Calculated properties

When an extra hydrogen atom in an interstitial position near the (001) Si/SiO2 boundary (atomistic model 2) (0.1 Å deep in the Si from interface 2, bonds to 2 Si at charge +1 vs. 1 Si at charge -1) is calculated with TASK (remark: one site in one model; the same calculation in HSE06 missed its lab check), the E(0/-1) − E_V, with E_V of Si is 0.96 eV.